- trigonal GaAl<sub>5</sub>N<sub>4</sub>P<sub>2</sub> (space group P3m1, no. 156), point defect As<sub>P</sub> (next to 4 Al), sublattice concentration 1/8: r²SCAN substitution energy 0.86 eV
- Hg2Zn4S3Se3 (space group P3m1), Bi substituting for Hg (site 2 of 2), 1 in 8: HSE06 substitution energy 1.76 eV
- monoclinic titanium aluminum carbide Ti<sub>3</sub>AlC (space group C2/m, no. 12), point defect Sb<sub>Ti</sub>, sublattice concentration 1/21: SG4 (remark: doubtful: it includes the strain energy of another functional's geometry) substitution energy 3.65 eV
- ScSbSe<sub>2</sub>Te, point defect S<sub>Te</sub> (next to 3 Sb) in a sheet, sublattice concentration 1/6: r²SCAN substitution energy -0.27 eV
- triclinic Ge<sub>7</sub>S<sub>3</sub>SeTe<sub>3</sub> (space group P1, no. 1), point defect Al<sub>Ge</sub> (next to 1 S and 2 Se), sublattice concentration 1/14: PET-OMat-S (machine-learned potential) (remark: doubtful: it relaxed to a cell whose proportions differ from the given one's by over 8%) substitution energy -0.64 eV
- monoclinic ordered Sn<sub>0.2</sub>Ge<sub>0.6</sub>Si<sub>0.2</sub> (space group Cm, no. 8), point defect N<sub>Ge</sub> (site 1 of 6), sublattice concentration 1/18: HSE06 (remark: doubtful: it includes the strain energy of another functional's geometry) substitution energy 2.16 eV
- cubic Nb<sub>3</sub>Au intermetallic (space group Pm-3n, no. 223), point defect Lu<sub>Nb</sub>, sublattice concentration 1/24: HSE06 substitution energy -0.09 eV
- tetragonal HfZrCu<sub>2</sub>Sn<sub>4</sub> intermetallic (space group P4mm, no. 99), point defect Y<sub>Zr</sub>, sublattice concentration 1/4: r²SCAN substitution energy -0.52 eV
- tetragonal Ga<sub>2</sub>S<sub>2</sub>Te (space group I4<sub>1</sub>md, no. 109), point defect Sn<sub>Te</sub>, sublattice concentration 1/6: r²SCAN substitution energy 1.96 eV
- BiInO3 (space group R3c), Ga substituting for In, 1 in 8: r2SCAN+SOC (remark: doubtful: it includes the strain energy of another functional's geometry) substitution energy -0.33 eV
- tetragonal Sc<sub>2</sub>ZnGa intermetallic (space group P4/mmm, no. 123), point defect Al<sub>Ga</sub>, sublattice concentration 1/8: LDA (remark: doubtful: it includes the strain energy of another functional's geometry) substitution energy 0.41 eV
- In2Au2Sn (space group P-3m1), Ga substituting for Au, 1 in 12: r²SCAN substitution energy 0.44 eV
- tetragonal CZTS (space group I-4, no. 82), point defect Se<sub>Zn</sub>, sublattice concentration 1/4: r²SCAN substitution energy 3.71 eV
- monoclinic hafnium molybdenum germanide Hf<sub>4</sub>MoGe<sub>3</sub> (space group C2/c, no. 15), point defect Si<sub>Ge</sub> (next to 2 Ge and 8 Hf), sublattice concentration 1/12: MACE-MPA-0 (machine-learned potential) substitution energy -0.23 eV
- monoclinic indium gallium aluminum phosphide InGa<sub>4</sub>Al<sub>3</sub>P<sub>8</sub> (space group Pm, no. 6), point defect Sn<sub>Ga</sub> (site 3 of 3), sublattice concentration 1/8: r2SCAN+rVV10 (remark: doubtful) substitution energy 1.88 eV
- FeSi-type RuSi (space group P213), Zn substituting for Si, 1 in 16: PET-OMAD-S+D3(BJ) (machine-learned potential) substitution energy 1.84 eV
- cinnabar-type cadmium telluride, point defect Hg<sub>Cd</sub>, sublattice concentration 1/12: PBEsol substitution energy 0.48 eV
- tetragonal barium tin oxide Ba<sub>3</sub>Sn<sub>2</sub>O<sub>7</sub> (space group I4/mmm, no. 139), point defect Hf<sub>Sn</sub>, sublattice concentration 1/4: r2SCAN-L (remark: doubtful: it includes the strain energy of another functional's geometry) substitution energy -6.08 eV
- triclinic yttrium tin telluride Y<sub>2</sub>SnTe<sub>4</sub> (space group P-1, no. 2), point defect Bi<sub>Sn</sub>, sublattice concentration 1/5: MACE-MPA-0 (machine-learned potential) substitution energy 0.35 eV
- Hf3Zr4TaN8 (space group R-3m), Na substituting for Zr (site 1 of 2), 1 in 8: HSE06 substitution energy 1.35 eV
- Mg2C3 (space group C2/m), Ge substituting for C (5-fold site), 1 in 24: LDA (remark: doubtful: it includes the strain energy of another functional's geometry) substitution energy 1.71 eV
- Ti5Sb3 (space group P63/mcm), Hf substituting for Ti (8-fold site), 1 in 20: SevenNet-0 (machine-learned potential) substitution energy 0.30 eV
- tetragonal manganese distannide (space group I4/mcm, no. 140), point defect Be<sub>Sn</sub>, sublattice concentration 1/16: HSE06 (remark: doubtful) substitution energy 1.14 eV
- cubic chromium cobalt gallium sulfide Cr<sub>4</sub>CoGaS<sub>8</sub> (space group F-43m, no. 216), point defect Bi<sub>S</sub> (next to 1 Co and 3 Cr), sublattice concentration 1/32: r2SCAN+rVV10 (remark: doubtful: it includes the strain energy of another functional's geometry) substitution energy 2.77 eV
- triclinic francium tin telluride FrSnTe<sub>3</sub> (space group P-1, no. 2), point defect Pb<sub>Sn</sub>, sublattice concentration 1/6: optPBE-vdW (remark: doubtful: it includes the strain energy of another functional's geometry) substitution energy 0.30 eV
- L12 TiCo<sub>3</sub> (space group Pm-3m, no. 221), point defect Pd<sub>Co</sub>, sublattice concentration 1/24: MACE-MPA-0 (machine-learned potential) substitution energy -0.14 eV
- K2MgCl2I2 (space group I4/mmm), S substituting for Cl, 1 in 10: PBEsol substitution energy 2.71 eV
- NiCu2Zn3 (space group P-3m1), Pt substituting for Cu (site 3 of 3), 1 in 12: HSE06 (remark: doubtful) substitution energy -1.10 eV
- tetragonal TiAu<sub>2</sub> intermetallic (space group I4/mmm, no. 139), point defect Sc<sub>Ti</sub>, sublattice concentration 1/9: SevenNet-0 (machine-learned potential) substitution energy -1.11 eV
- monoclinic GaAlS<sub>2</sub>Se (space group Cm, no. 8), point defect Cd<sub>Al</sub>, sublattice concentration 1/6: HSE06 substitution energy 2.17 eV
- cubic lithium hexahydridoplatinate(IV) (space group Fm-3m, no. 225), point defect Cr<sub>Pt</sub>, sublattice concentration 1/8: r2SCAN+rVV10 substitution energy 4.92 eV
- wolframite-type gallium tantalate, point defect Al<sub>Ta</sub>, sublattice concentration 1/4: r2SCAN-L (remark: doubtful: it includes the strain energy of another functional's geometry) substitution energy 4.76 eV